Q: What does HISS give for a-In-Zn-O (In:Zn = 1:3) containing an O_i defect (at a site where it rests at charge 0 as a peroxide ion, with O bonded to Zn at 2.01 Å, Zn at 2.09 Å, In at 2.21 Å, and O bonded to Zn at 1.97 Å, In at 2.15 Å) (remark: a learned potential made the glass; not checked against measurements, and a related check on crystals missed; a single hole may be bound too weakly; one site in one model)?
A: The effective electron–electron correlation energy U is -1.35 eV.